HSE06 ΔSCF on r2SCAN+rVV10 geometries run on clean monoclinic HfO2(001) surface, surface Hf atom (bonded to 6 O, and to C of the adsorbate; 0.8 Å below the adsorbate-free surface's top heavy atom) beside reacted AlMe3 (split into C2H6Al (on Hf and O) and CH3 (on Hf)), surface concentration Γ = 0.95 nm⁻² (remark: its lab check passed, but had no case like this; the surface is metastable, as it has a lower form; its calibration, in a metal, may not carry over; other products may be lower; less sure for a transition metal in a compound) finished: binding energy Eb of the hafnium 4f7/2 level with respect to the vacuum level of the surface without adsorbates (calibrated to one measured line) = 22.17 eV
HSE06 ΔSCF on r2SCAN+rVV10 geometries run on OH-terminated α-cristobalite SiO2(101) bearing 4.9 single Si–OH groups per square nanometer, Hf atom (in Br2HHfO; bonded to O and 2 Br, and to 2 O of the surface) of the adsorbed product of the step O-HfBr3* + H2O → O-HfBr2(OH)* + HBr (earlier: HfBr4 binds at O-H and loses Br as HBr), surface concentration Γ = 0.61 nm⁻² (remark: its lab check passed, but had no case like this; its calibration, in a metal, may not carry over; the product may have lower forms; less sure for a transition metal in a compound) finished: binding energy Eb of the hafnium 4f7/2 level with respect to the vacuum level of the surface without adsorbates (calibrated to one measured line) = 22.56 eV